Calculated properties

formula	space group	system	functional	remark	result
wurtsalt ZnZrN2	P3m1	+1.5% biaxial strain in the (0001) plane	DFT-r2SCAN	-	a-axis lattice constant 3.330 Å; cell length c 5.242 Å; mass density 6.090 g/cm³; ⟨dNN⟩ 2.049 Å; shortest Zr–X distance (X in the first shell) 2.146 Å; largest Zr–ligand distance in the first coordination shell 2.352 Å
tetragonal AuAgPt2Zr8	I4/mmm	-	MACE-MPA-0 (machine-learned potential)	without LO-TO splitting	highest Γ-point phonon frequency 215 1/cm